First-principles data

gaseous GaMe2(OMe)⁻, doublet, anion of: methoxodimethylgallium / ωB97X-D3(BJ) (remark: the ion is at best metastable) / minimum Ga–C distance between central atom and ligand: 2.022 angstrom / longest center-to-ligand Ga–C distance: 2.035 angstrom / Ga–O separation: 1.895 angstrom / bond angle ∠(C–Ga–C): 114 ° / minimum bond angle θ(C–Ga–O): 104 ° / widest angle at gallium between Ga–C and Ga–O bonds: 108 °
gaseous GaMe(vinyl), name: methyl(vinyl)gallium / ωB97X-D3(BJ) / minimum Ga–C distance between central atom and ligand: 1.981 angstrom / longest center-to-ligand Ga–C distance: 1.994 angstrom / bond angle ∠(C–Ga–C): 116 °
gaseous Ga(allyl)Me, name: (allyl)(methyl)gallium / ωB97X-D3(BJ) / minimum Ga–C distance between central atom and ligand: 1.994 angstrom / longest center-to-ligand Ga–C distance: 3.394 angstrom / C-Ga-allyl angle: 104 degrees
gaseous GaMe2(nBu)⁺, doublet, cation of: butyldimethylgallium / ωB97X-D3(BJ) / minimum Ga–C distance between central atom and ligand: 1.932 angstrom / longest center-to-ligand Ga–C distance: 2.310 angstrom / C-Ga-C bond angle (min.): 103 ° / largest ∠C–Ga–C: 150 °